DFT results

1. monoclinic ZrO2(-111) hydroxylated to 4.5 bridged OH groups/nm², N atom (in C6H18N3Zr; bonded to 2 C and Zr) of the adsorbed product of the step O-H* + Zr(NMe2)4 → O-Zr(NMe2)3* + HNMe2, adsorption density 0.75 nm⁻²: HSE06 ΔSCF on r2SCAN+rVV10 geometries (remark: its lab check passed, but had no case like this; the product may have lower forms) N 1s binding energy (referenced to the vacuum level of the adsorbate-free surface, calibrated to one measured line) 402.30 eV
2. tungsten disilicide (I4/mmm), substrate-free layer, 1.78 nm thick, parallel to the (101) plane, 18 atomic planes, Si termination top and bottom, bulk-truncated d_12(Si–W) = 0.99 Å, 300 K, I ∥ [1-1-1]: r2SCAN meta-GGA (remark: not checked against measurements) ballistic conductance per unit width 7.84 G₀/nm, ballistic Landauer conductance per cross-sectional area G/A 0.341 ×10¹⁵ S/m², per-area ballistic conductance ratio (G/A)/(G/A)_bulk 2.24, fraction of bulk conductivity at the same constant scattering time 0.994
3. diamond cubic Si (Fd-3m), Au on Si's site next to interstitial F, charge -1, spin 1/2, about Cs symmetry: DD-PBE0 on HSE06 geometries (remark: sensitive to the k-mesh) combined contribution of all gold atoms to the net spin magnetisation 0.15 electrons, combined contribution of all fluorine atoms to the net spin magnetisation 0.01 electrons, combined contribution of all silicon atoms to the net spin magnetisation 0.83 electrons
4. surface reaction MoO2Cl2* + H* → MoO2Cl* + HCl* on the Si-terminated Mo3Si(110) surface: optB88-vdW//rev-vdW-DF2 (remark: this method puts whole depositions too far uphill) ΔE_r (each adsorbed species calculated separately) 0.72 eV
5. Ru(CH3NC(CH3)NCH2) adsorbed on Ru(0001): rev-vdW-DF2 q_ads (Bader) -0.37 e, work-function difference between the surface with and without the adsorbate, one adsorbate per 1.02 nm² -1.59 eV, largest harmonic frequency of the adsorbed species 3063 cm-1
6. amorphous InGaZnO4, O atom (bonded to 2 Ga; to 1 In, 1 Ga and 1 Zn without the defect; 2.74 Å from the defect) at an O vacancy (charge +2; the missing O was bonded to 1 In and 2 Ga; nearest metals In at 2.1 Å, Ga at 2.6 Å, Ga at 2.7 Å, Ga at 2.8 Å and Zn at 3.0 Å): HSE06 on r2SCAN geometries (remark: such values missed their lab check; a learned potential made the glass; includes a lasting rearrangement of the glass) ¹⁷O quadrupolar coupling constant C_Q -6.43 MHz
7. a free-standing (101) film of 3 cation layers cut from tetragonal (P42/nmc) HfO2, indexed on a 3.6 × 3.6 × 5.2 Å cell, with 4 × (O replaced by 2 F) on each face per 45 Å² cell: r2SCAN on r2SCAN+rVV10 geometries (remark: not checked against measurements; it may have no barrier to the lower form; only metastable) specific surface energy (mean of both faces, relative to the crystal and free HF and H2O at 0 K) -0.79 J/m^2, energy with respect to the bulk monoclinic (P21/c) phase and isolated HF and H2O molecules at 0 K -218.6 meV per cation, formation energy of the F-substituted slab from the clean slab and HF with loss of H2O, per O replaced by 2 F (negative if favourable) -1.460 eV, absolute difference in E_vac between the top and bottom surfaces 0.00 eV
8. vacancy-compensated Yb-doped Pca2₁ HfO2, Yb on 18.8% of cation sites and vacancies on 4.69% of O sites, fully relaxed, single Hf26Yb6O61 SQS: HSE06 hybrid DFT (remark: the polar phase is strongly distorted; a more distorted form of the stress-free polar phase is lower) mean static dielectric constant at fixed strain 22.7, κ along the long axis a (static, fixed strain) 19.6, b-axis static k value at fixed strain 23.0, κ along the polar axis c (static, fixed strain) 25.6